Calculated properties

[r2SCAN-D4//ωB97X-D3(BJ)] the gas-phase dissociative electron attachment e⁻ + ZnCl(OEt) → Zn(OEt) + Cl⁻ (remark: not checked against measurements): thermochemical threshold Eth(0 K) = 0.87 eV
[DFT (LDA)] Ruddlesden-Popper Sr2TiO4 with 2 Ca for Sr in 4 formula units, lowest arrangement found, stress-free, space group Cmm2, the ideal Ruddlesden-Popper cell's axes a ≤ b (remark: not checked against measurements; its symmetry isn't settled; includes local shifts around the defects): average polar displacement of Ti along a = 0.000 Å, average Ti polar off-centering along b = 0.000 Å, mean polar off-centring of titanium along the c axis = 0.008 Å, ionic polarization calculated from formal charges = 0.4 μC/cm2
[ωB97M-V//ωB97X-D3(BJ)] gas-phase dissociative electron attachment e⁻ + SiF3(OEt) → SiF3⁻ + OEt (remark: not checked against measurements; a structure keeps a stray imaginary mode): thermochemical threshold Eth(0 K) = 2.84 eV
[r2SCAN+rVV10] pristine TiN(100), reaction MoOF4 → MoOF3* + F* at a full inhibitor layer of acetic acid (bound by AcOH → C2H3O2* + ½ H2; 5.6 per nm²), less one molecule per cell,, 1.78 nm² of surface per supercell (remark: not checked against measurements): ETS − E(separated reactants) = -2.92 eV, Ea from the adsorbed state = 0.54 eV, change in transition-state energy on inhibition, inhibited minus uninhibited, most favourable site on each surface = 1.13 eV, ΔEr for forming the adsorbed products from the non-interacting reactants = -3.04 eV
[DFT-PBEsol] zinc-blende AlAs (F-43m), interstitial Fe, neutral, 2 unpaired electrons: Fe–Al distance to the 4 nearest Al neighbors = 2.51 Å, radial force constant kr between Fe and each of its 4 nearest Al neighbours = 2.4 eV/Å², Fe–As distance to the 6 nearest As neighbors = 2.82 Å, radial force constant kr between Fe and each of its 6 nearest As neighbours = 0.5 eV/Å²
[ωB97M-V/C-PCM//B3LYP-D4] the aqueous cleavage of the Al-O bond of Al(OH)2(H2O)-OSi(OH)3 (a cluster model of a silicate of Al) by NH2OH (by its O), 3 further explicit waters, etchant at 1 mol/L, a path on which the metal first binds the new group (remark: this method missed its lab check; the change with temperature is unreliable; the metal has fewer neighbors than in many solids, so may react far more easily than its film; the metal may hold too few waters; ωB97M-V's barriers on metals are below measured ones; forms with a further bridge, which can be much lower, were left out): log10(k_Eyring/s⁻¹) per bond at 80 °C with 1 mol/L etchant = 3.5
[DFT (r2SCAN)] amorphous InGaZnO4 (cooled at 270 K/ps), O atom (neighbours Ga at 1.82 Å (which has 3 O), Ga at 1.82 Å (5 O), In at 2.54 Å (6 O); 2.67 Å from the defect) at an O vacancy holding one H (charge -1; as H on metal; the missing O was bonded to 1 In and 2 Ga; nearest metals Ga at 1.7 Å, Ga at 1.8 Å, In at 2.5 Å, Ga at 3.4 Å and Zn at 3.4 Å) (remark: not checked against measurements; a learned potential made the glass; metals trap two of the electrons, and in HSE06 such forms are almost never as stable as charge +1; includes a lasting rearrangement of the glass; without the cell's charged background, about 0.2 eV higher per unit of positive charge; with the core hole its sign may differ): initial-state O 1s core-level binding energy shift relative to the O average in the defect-free film = -0.32 eV, initial-state O 1s core-level binding energy shift relative to the same atom in the defect-free structure = -0.52 eV
[r2SCAN on r2SCAN+rVV10 geometries] GaN(0001) with OH (θ = 3/4) and H₂O (θ = 1/4) coadsorbed on separate top-layer Ga atoms, Mo atom (in ClMoO2; bonded to 2 O and Cl, and to 3 O of the surface) of the adsorbed product of the step O-H* + MoO2Cl2 → O-MoO2Cl* + HCl, at a coverage of 0.95/nm² (remark: the slab has an unscreened polarization field; the surface is metastable, as it has a lower form; the product may have lower forms): ground-state Bader charge of Mo = 2.65 e
[hybrid DFT (HSE06)] α-Al₂O₃, In_Al center, -1 charge state, S = 1/2, symmetry close to C3 (remark: this charge is never the stable one): net unpaired spin on all aluminum atoms combined = 0.04 electrons, net unpaired spin on all indium atoms combined = 0.40 electrons, net unpaired spin on all oxygen atoms combined = 0.55 electrons
[DFT (r2SCAN)] AlPt (P2₁3), free-standing 1.46 nm thick (100) film, 12 atomic planes, top and bottom Al/Pt-terminated and truncated 0.92 Å above the next Al/Pt plane: density of states at the Fermi level = 0.174 states/(eV atom)
[rev-vdW-DF2//r2SCAN+rVV10] SiO₂(0001) (α-quartz, initially bare, Si-O-Si terminated) after O → 2 Cl substitution at 1.4 sites/nm², reaction O(surface) + Cl2(g) → 2 Cl(surface) + 1/2 O2(g), periodic surface cell, 1.44 nm² in area (remark: not checked against measurements; a rebuilt layer, which a real surface needn't reach): average reaction energy from zero to this coverage = 0.84 eV
[rev-vdW-DF2] CH₂C(CH)CCH on CsCl-structured RuSi(110), mixed Ru/Si termination: net Bader charge of the adsorbate = -2.35 e, work function change upon adsorption at one adsorbate per 0.97 nm² = -0.63 eV, ω_max of the adsorbate (harmonic) = 3119 cm^-1
[hybrid DFT (HSE06)] WO₃ (P2₁/c), Fᵢ center (remark: a lower state may be missing; the guest may have taken a host atom's site; this method missed its lab check): most positive thermodynamically stable charge state = 3 e
[scalar-relativistic MP2] isolated neutral Sc–Lu diatomic system, lowest-energy spin-unrestricted solution found (remark: unlike r2SCAN's): Nα − Nβ at R = 1.1 Å = 0.00, Nα − Nβ at R = 1.6 Å = 0.00, Nα − Nβ at R = 1.8 Å = 0.00, Nα − Nβ at R = 2 Å = 0.00, Nα − Nβ at R = 2.2 Å = 0.00
[transition-state theory on r2SCAN+rVV10] hydrogenated amorphous silicon nitride (SiN:H) with 20% H (modelled as Si44N62H26), one Ne atom, at one cell's bottleneck, in a ring of 9 Si and 9 N atoms, centred 1.67 Å from the nearest atom of the undisturbed glass, closest contact Ne to H 2.04 Å (remark: not checked against measurements; the glass is a bond-switching model; uncertain by an order of magnitude or more; a real film may be far more permeable): log10 permeability coefficient (mol m⁻¹ s⁻¹ Pa⁻¹) for that cell at 25 °C, dilute gas = -22.3, log10 permeability coefficient (mol m⁻¹ s⁻¹ Pa⁻¹) for that cell at 200 °C, dilute gas = -19.2, log10 permeability coefficient (mol m⁻¹ s⁻¹ Pa⁻¹) for that cell at 400 °C, dilute gas = -17.6
[LDA on r2SCAN+rVV10 geometries] N in place of O at the 180° domain wall on (010) in polar orthorhombic (Pca21) HfO2, with the tetragonal pattern reversed and the polar layers in register, which is locally Pbca, charge -1, defect at (0.25, 0.75, 0.25) of the non-polar parent's cell, 3-fold O site, one defect per 53 Å² of wall, wall moving with oxygen staying in its cation tetrahedron (remark: not checked against measurements; uncorrected for its images' field, which can attract the wall): energy barrier for the DW to step through the point defect, easy direction of motion = 1.784 eV, harder-direction activation barrier for a domain-wall step across the defect = 1.823 eV, maximum cumulative energy rise as the domain wall passes the defect, easier direction = 2.186 eV, highest overall energy barrier for domain-wall motion past the defect in the harder direction = 2.224 eV